Simulation summary

crystal & theory & remark & E$_b$ of the adatom relative to the free atom (negative = bound) [eV] \\
\hline
single iron adatom on a bare RuAl(110) surface & RPBE & the same calculation in r2SCAN+rVV10 missed its lab check on metal adatoms & -3.569 \\
a single Al adatom on Ag(100) & r2SCAN+rVV10 & this method missed its lab check on metal adatoms & -3.263 \\
single Mn atom adsorbed on Al(111) at a biaxial strain of −1.5% & DFT-PBEsol & the same calculation in r2SCAN+rVV10 missed its lab check on metal adatoms & -2.511 \\
a single Co adatom on two layers of pseudomorphic Rh on Cu(111) & RPBE & the same calculation in r2SCAN+rVV10 missed its lab check on metal adatoms; probably depends on the cell's size; the added element's arrangement is assumed & -3.177 \\
a single Si adatom on monolayer MoTe2 & rev-vdW-DF2 & not checked against measurements; functionals disagree on its spin & -1.370 \\
single Mg atom adsorbed on TiN(111) with a monolayer of NH in the positions the next N layer would occupy & rev-vdW-DF2 & the same calculation in r2SCAN+rVV10 missed its lab check on metal adatoms; an idealized termination & -1.365 \\
one Zr adatom on a single-layer h-BN sheet & HSE06+D3(BJ)//r2SCAN+rVV10 & the same calculation in r2SCAN+rVV10 missed its lab check on metal adatoms & -1.045 \\
a single C adatom on monolayer WS2 & rev-vdW-DF2 & not checked against measurements & -1.839 \\
single Mn atom adsorbed on Rh(111) at a biaxial strain of −1.5% & r2SCAN+rVV10 & this method missed its lab check on metal adatoms; the slab's magnetism may be an artefact & -3.687 \\
lone Co adatom on bare wurtzite ZnO(10$\bar{1}$0) & r2SCAN+rVV10 & this method missed its lab check on metal adatoms; functionals disagree on its spin & -2.478 \\
one Ni adatom on strained Mo(110) (ε$_{xx}$ = ε$_{yy}$ = +1.5%) & r2SCAN+rVV10 & this method missed its lab check on metal adatoms & -4.489 \\
a single Sn adatom on Pd(100) & r2SCAN+rVV10 & this method missed its lab check on metal adatoms; the slab's magnetism may be an artefact & -5.596 \\